{"formula": "the gas-phase reaction Si(OMe)3(acac) → Si(OMe)3 + acac", "case": "acac: acetylacetonato", "xc": "ωB97M(2)//PBE0-D3(BJ)", "remark": "not checked against measurements", "bond dissociation enthalpy at 298 K [kJ/mol]": 434.3}
{"formula": "hydroxylated monoclinic HfO2(-111), with 2.3 terminal OH and 2.3 bridging OH per nm²", "case": "surface Hf atom (bonded to 6 O, and to O of the adsorbate; 1.9 Å below the adsorbate-free surface's top heavy atom) beside intact adsorbed N2O, coverage 0.76 per nm²", "xc": "r2SCAN+rVV10", "shortest bond length Hf-O [Å]": 2.00, "longest bond length Hf-O [Å]": 2.24, "bond length Hf-O (to the adsorbate) [Å]": 2.50}